Simulation summary

When the Ru (hcp)/TiN (rock salt, 4 atomic layers)/Ru (hcp) stack in the (0001)/(001)/(0001) orientation (layers named in order from the bottom, domain matching 16:11:16 in surface cells, strain within 2.1%, close-packed rows offset in azimuth by 4° then 4° relative to the preceding layer) is calculated with PBEsol + Landauer transport (remark: the same calculation in r2SCAN missed its lab check on sharp joins of pure metals; an idealized interface), the ASR (area-specific resistance) is 1.67 fΩ m², the mean electron reflection probability is 73.8 % and the Landauer G/A is 0.4407 ×10¹⁵ S/m².
We ran r2SCAN + Landauer transport on the fcc Ir(111) / 4 atomic planes of bcc W(110) / fcc Ir(111) junction (listed from the bottom up, matched at 15:14:15 surface cells, strained by up to 1.8%, each crystal's close-packed rows turned from the last one's by 11° then 11°, the two leads aligned) (remark: this method missed its lab check on sharp joins of pure metals; an idealized interface) and found that its ASR (area-specific resistance) is 2.10 fΩ m², its mean electron reflection probability is 79.8 % and its Landauer G/A is 0.3798 ×10¹⁵ S/m².
We ran LAK + Landauer transport on the Σ3 (7 7 -11)/(-5 -5 13)[1-10] asymmetric tilt grain boundary in fcc Cu (remark: the same calculation in r2SCAN missed its lab check; a lower structure may exist) and found that its ASR (area-specific resistance) is 0.117 fΩ m², its average reflection probability R for electrons incident from the (7 7 -11) grain is 11.1 %, its average reflection probability R for electrons incident from the (-5 -5 13) grain is 12.2 % and its Landauer G/A is 0.9951 ×10¹⁵ S/m².
When the Σ57 (871)[-111] symmetric tilt grain boundary in fcc Ir is calculated with PBEsol with spin–orbit coupling + Landauer transport (remark: the same calculation in r2SCAN missed its lab check), the ASR (area-specific resistance) is 0.396 fΩ m², the mean electron reflection probability is 43.3 % and the Landauer G/A is 1.092 ×10¹⁵ S/m².
When the Σ5 (210)[001] symmetric tilt grain boundary in C11b MoSi2 is calculated with r2SCAN + Landauer transport (remark: this method missed its lab check on pure metals' clean boundaries; sensitive to the cell, as the crystal has few channels), the ASR (area-specific resistance) is 7.11 fΩ m², the mean electron reflection probability is 44.5 % and the Landauer G/A is 0.06254 ×10¹⁵ S/m².
We ran PBEsol + Landauer transport on the Lu-rich antiphase boundary on (1 0 0) with displacement vector 1/2[1 -1 0] in L12 Al3Lu (remark: the same calculation in r2SCAN missed its lab check on pure metals' clean boundaries) and found that its ASR (area-specific resistance) is 2.50 fΩ m², its mean electron reflection probability is 60.1 % and its Landauer G/A is 0.2402 ×10¹⁵ S/m².
When the Σ79 (11 1 6)[11-2] symmetric tilt grain boundary in bcc W is calculated with r2SCAN + Landauer transport (remark: this method missed its lab check), the ASR (area-specific resistance) is 1.30 fΩ m², the mean electron reflection probability is 52.3 % and the Landauer G/A is 0.4032 ×10¹⁵ S/m².
We ran r2SCAN + Landauer transport on the Σ19 (116)[1-10] symmetric tilt grain boundary in bcc V (remark: this method missed its lab check; may be that of a magnetically ordered state, which other functionals don't give; may not be converged; its magnetic state is unsure) and found that its ASR (area-specific resistance) is 1.64 fΩ m², its mean electron reflection probability is 68.0 % and its Landauer G/A is 0.4141 ×10¹⁵ S/m².
When the bcc-Mo(110)/fcc-Al(111) heterostructure (listed from the bottom up, strained by up to 1.7%, each crystal's close-packed rows turned from the last one's by 12°) is calculated with PBEsol + Landauer transport (remark: the same calculation in r2SCAN missed its lab check; an idealized interface), the ASR (area-specific resistance) is 1.11 fΩ m², the R̄ (incident from bottom Mo) is 55.4 %, the average electron reflection coefficient, incident from the top Al is 63.5 % and the Landauer G/A is 0.5349 ×10¹⁵ S/m².
When the Σ11 (110) twist grain boundary in fcc Al is calculated with PBEsol + Landauer transport (remark: the same calculation in r2SCAN missed its lab check), the ASR (area-specific resistance) is 0.401 fΩ m², the mean electron reflection probability is 36.8 % and the Landauer G/A is 0.9172 ×10¹⁵ S/m².
When the junction of face-centered cubic copper (111) and hexagonal close-packed ruthenium (0001) with 14.9 oxygen atoms per square nanometer between them (stacking from bottom to top, 13:12 coincidence cell, strain ≤ 1.4%, close-packed rows rotated by 16° from one crystal to the next) is calculated with r2SCAN + Landauer transport (remark: this method missed its lab check on sharp joins of pure metals; an idealized interface), the ASR (area-specific resistance) is 3.38 fΩ m², the R̄ (incident from bottom Cu) is 78.1 %, the average electron reflection coefficient, incident from the top Ru is 86.0 % and the Landauer G/A is 0.2427 ×10¹⁵ S/m².
We ran PBEsol with spin–orbit coupling + Landauer transport on Ir substituting for Al at the asymmetric 52.2° grain boundary (3 -4 0)/(2 -11 10) (Σ75) in CsCl-type IrAl (lowest arrangement found, 1.49 antisite atoms per nm²) (remark: the same calculation in r2SCAN missed its lab check on pure metals' clean boundaries; a lower structure may exist; may not be converged) and found that its ASR (area-specific resistance) is 8.83 fΩ m², its average reflection probability R for electrons incident from the (3 -4 0) grain is 72.9 %, its average reflection probability R for electrons incident from the (2 -11 10) grain is 73.2 % and its Landauer G/A is 0.08268 ×10¹⁵ S/m².